[PBEsol+SOC] Y3MnAl3Pb2 [P-62m]: near-Fermi-level density of states (DOS, window half-width ≈ 0.2 eV) = 0.695 states/eV per atom, highest spin moment of any atom = 2.085 μ_B, largest magnitude of the atomic orbital moment μ_L = 0.044 μ_B
[DFT-LDA] PtPd₃ [Cmmm, no. 65]: near-Fermi-level density of states (DOS, window half-width ≈ 0.2 eV) = 1.992 states/eV per atom, Fermi velocity averaged over the Fermi surface = 2.741 10⁵ m/s
[GGA-PBEsol] TiIn2AlO6 [R3], +2% biaxial strain in the (0001) plane: near-Fermi-level density of states (DOS, window half-width ≈ 0.2 eV) = 0.350 states/eV per atom, spin polarization ratio near the Fermi energy = 65.81 %, highest spin moment of any atom = 0.465 μ_B, elastic strain energy = 9.033 meV atom⁻¹, average in-plane normal stress (+ tensile, − compressive) = 6.970 GPa
[GGA-PBEsol] Sc₅BiSe₄ [Immm, no. 71], +1% biaxial strain in (001), no Poisson relaxation: near-Fermi-level density of states (DOS, window half-width ≈ 0.2 eV) = 0.560 states/eV per atom, elastic strain energy = 2.496 meV atom⁻¹, average in-plane normal stress (+ tensile, − compressive) = 1.819 GPa
[r²SCAN+SOC] CrMoRu6 [P-6m2], +3% uniaxial strain along [11-20]: near-Fermi-level density of states (DOS, window half-width ≈ 0.2 eV) = 1.058 states/eV per atom
[DFT-LDA] LaIrSbO₆ [P312, no. 149], (0001) biaxial strain, ε = -1.5%: near-Fermi-level density of states (DOS, window half-width ≈ 0.2 eV) = 0.694 states/eV per atom, spin polarization ratio near the Fermi energy = -49.08 %, highest spin moment of any atom = 0.493 μ_B
[r²SCAN+SOC] Ta₅W₂ [C2/m, no. 12], (001) biaxial strain, ε = -1%: near-Fermi-level density of states (DOS, window half-width ≈ 0.2 eV) = 0.888 states/eV per atom
[HSEsol] Ba2NbO4 [I4/mmm]: near-Fermi-level density of states (DOS, window half-width ≈ 0.2 eV) = 0.266 states/eV per atom
[HSE] Hf₂ZnAl [Pmmm, no. 47]: near-Fermi-level density of states (DOS, window half-width ≈ 0.2 eV) = 0.576 states/eV per atom, Fermi velocity averaged over the Fermi surface = 3.654 10⁵ m/s, Hill shear modulus = 50.43 GPa, polycrystalline Young's modulus (Hill) = 131.3 GPa, polycrystalline Poisson's ratio ν (Hill average) = 0.302, polycrystalline P-wave velocity = 4.197 km s⁻¹
[GGA-PBEsol] Ti₄Ru₅Al [P4/mmm, no. 123]: near-Fermi-level density of states (DOS, window half-width ≈ 0.2 eV) = 0.252 states/eV per atom
[DFT-LDA] BaCd₂Al [Cmcm, no. 63]: near-Fermi-level density of states (DOS, window half-width ≈ 0.2 eV) = 0.597 states/eV per atom
[HSE] LuScMn₄C₄ [F222, no. 22], +3.6% biaxial strain in (001), no Poisson relaxation: near-Fermi-level density of states (DOS, window half-width ≈ 0.2 eV) = 0.271 states/eV per atom, elastic strain energy = 47.59 meV atom⁻¹, average in-plane normal stress (+ tensile, − compressive) = 18.38 GPa